First-principles data

Task: estimate the r2SCAN result for tetragonal potassium hafnium antimonide (KHfSb) (#129).
Answer: majority-minus-minority spin polarisation of the current 0.00 %, min. plasma freq. over all directions 0.23 eV, highest Drude plasma frequency along any direction 1.95 eV, product of bulk resistivity and electron mean free path 56.0 10⁻¹⁶ Ω m², (ρλ)_min (best transport axis) 37.8 10⁻¹⁶ Ω m² and v_F (rms) 2.38 10⁵ m/s

Task: estimate the r2SCAN+U result for trigonal magnesium nickel oxide (Mg6Ni5O12) (#144).
Answer: bulk modulus K 171 GPa

Task: estimate the phonons alone in r2SCAN, at 300 K result for monoclinic Al1 N1 Si2 Zr5 (#15) (spin-orbit: if heavy).
Answer: intrinsic (phonon-limited) resistivity ρ at room temperature 115.37 μΩ cm and 300 K mean free path of conduction electrons 3.2 nm

Q: What does HSE06 give for tetragonal cesium lead silicide (Cs2PbSi) (#112)?
A: The mean atomic volume is 46 Å³/atom.

Task: estimate the r2SCAN result for a (10-11)-oriented surface of hexagonal tungsten boride (WB4) (#194).
Answer: surface energy 3.0 J/m^2

Task: estimate the r2SCAN+U result for trigonal manganese palladium oxide (Mn2PdO6) (#162).
Answer: density 6.04 g/cm³ and energy relative to the most stable decomposition products 51 meV/atom

Q: What does r2SCAN+rVV10 give for monoclinic As4 Hg3 O8 (#14)?
A: The mean atomic volume is 18 Å³/atom.

Q: What does derived from Berry phases under strain for piezoelectricity (r2SCAN+U, with HSE06's ε∞) give for Li6Mg3CrSi2O12 (P1)?
A: The thin-film sensor figure of merit (FOM) under substrate clamping is 13.8 GV/m.

Task: estimate the r2SCAN+rVV10 result for a (101)-oriented surface of tetragonal H1 O2 Sc4 (#111).
Answer: work function φ 2.9 eV

Task: estimate the r2SCAN result for Sc2BiSb (R-3m).
Answer: bulk modulus K 67 GPa

Q: What does r2SCAN give for monoclinic magnesium hafnium nitride (MgHf2N3) (#12)?
A: The polarization-dependent reflectance difference (555 nm) is 2 points.

Task: estimate the HSE06, on the structure from r2SCAN+U, of the electrons alone, at long wavelengths result for orthorhombic cobalt tin tantalum oxide (CoSnTa2O8) (#65).
Answer: refractive index (RI) 2.114 and optical anisotropy Δn 0.248

Q: What does strained cells' stresses (r2SCAN) give for hexagonal zinc molybdenum oxide (Zn2Mo3O8) (#186) (temperature: 900, bands: hse06, carriers: electrons, doping: 19)?
A: The longitudinal modulus M passed to AMSET is 291 GPa.

Q: What does r2SCAN+rVV10 give for tetragonal I2 Sb2 Sn1 Zn2 (#115)?
A: The shear modulus μ is 14 GPa and the E is 36 GPa.

Task: estimate the HSEsol result for rhombohedral As1 Cu1 S2 Sc2 (#160).
Answer: theoretical E_g^dir 1.73 eV, density 4.37 g/cm³ and energy relative to the most stable decomposition products 40 meV/atom

Task: estimate the r2SCAN result for Ir2Pt3P10 (P21/c).
Answer: net magnetic moment μ 0.0 μB/atom

Task: estimate the r2SCAN+U result for orthorhombic lead copper tungsten oxide (PbCu2WO6) (#63).
Answer: thermal-conductivity-weighted median phonon mean free path Λ_50 at room temperature (Boltzmann transport, r2SCAN with Hubbard U) 19.2 nm and four-phonon contribution to the total scattering rate of heat-carrying phonons at room temperature (BTE, r2SCAN+U) 23.4 %

Task: estimate the r2SCAN+rVV10 result for a (211)-oriented surface of body-centered cubic SF6.
Answer: valence band maximum below the vacuum level 10.6 eV

Q: What does r2SCAN+U, harmonic give for tetragonal copper magnesium oxide (Cu2MgO4) (#88) (element: Mg)?
A: The r2SCAN+U frequency of the lowest zone-center optical mode (imaginary reported as negative) is 136 1/cm, the r2SCAN+U maximum zone-center phonon frequency without the nonanalytic correction is 702 1/cm, the wavenumber of the softest cell-doubling mode from r²SCAN+U (negative when imaginary) is 77 1/cm, the frequency of the most unstable phonon mode from r²SCAN+U (negative, or 0 if all modes are stable) is 0 1/cm, the maximum phonon frequency (r2SCAN+U) is 711 1/cm and the r²SCAN+U mean phonon frequency ⟨ω⟩ is 383 1/cm.

Q: What does r2SCAN+rVV10 give for Ni2TeS3 (P-3m1)?
A: The site magnetic moment (max.) is 0.41 Bohr magnetons, the magnetic polarization J is 0.00 T, the spin polarization ratio at the Fermi energy (absolute value) is 0.00 % and the magnetic energy difference ΔE = E_other − E_FM (lowest-energy other order) is -5 meV per magnetic atom.

Task: estimate the HSE06 result for monoclinic Ba2 Rb2 Sb2 Te2 Zr1 (#15).
Answer: theoretical VBM–CBM gap 1.7 eV

Task: estimate the r2SCAN result for La2O2Se (I4/mmm).
Answer: density 6.24 g/cm³, energy relative to the most stable decomposition products -113 meV/atom and cohesive energy 6.61 eV atom⁻¹

Task: estimate the r2SCAN+rVV10 result for a (110)-oriented surface of orthorhombic B1 F7 S1 (#62) (remark: perhaps lowered by a distortion).
Answer: surface energy 0.1 J/m^2

Task: estimate the r2SCAN+rVV10 result for Cd2AsI (I-42d).
Answer: shear modulus μ 10 GPa and E 27 GPa

Task: estimate the PBEsol result for Ti6ReN4 (I4/mmm).
Answer: bulk modulus K 253 GPa

Task: estimate the r2SCAN+rVV10 result for orthorhombic titanium tungsten oxide (TiWO4) (#65).
Answer: net magnetic moment μ 0.0 μB/atom

Q: What does r2SCAN give for Ba4NiFeRe2O12 (R-3m)?
A: The site magnetic moment (max.) is 3.66 Bohr magnetons, the magnetic polarization J is 0.00 T, the spin polarization ratio at the Fermi energy (absolute value) is 100 % and the magnetic energy difference ΔE = E_other − E_FM (lowest-energy other order) is -27 meV per magnetic atom.

Q: What does r2SCAN+U with the gap of HSE06, with independent particles give for monoclinic lithium copper oxide (LiCuO2) (#14)?
A: The k_film(365 nm) is 1.80 and the film refractive index at 365 nm is 3.99.

Task: estimate the DD-RSH-CAM with spin-orbit coupling result for rhombohedral As6 Mg4 Si3 Te1 (#146).
Answer: offset of the lowest direct gap above the band gap calculated with DD-RSH-CAM 0.07 eV

Q: What does strained cells' levels (r2SCAN, without spin-orbit coupling) give for orthorhombic ordered Mg0.5Zn0.5Sb (#29) (temperature: 600, bands: hse06, carriers: holes, doping: 19)?
A: The DP constant for holes is 1.5 eV.

Task: estimate the Ziman's formula (on r2SCAN's electron-phonon coupling, with PBEsol's spin-orbit correction) result for Ca2Th3BAs3 (P63/mcm) (spin-orbit: if heavy).
Answer: r2SCAN phonon-limited temperature coefficient of resistivity α at room temperature with any correction for spin-orbit coupling 0.363 % per K

Task: estimate the r2SCAN result for tetragonal intermetallic TiPt5Hg2 (#123).
Answer: net magnetic moment μ 0.0 μB/atom